When HfTh2O3I6 (Cm) is calculated with SCAN (remark: doubtful: it includes the strain energy of another functional's geometry), the energy of mixing from ThOI2 and HfOI2 in the R3m structure is 12.38 meV/atom.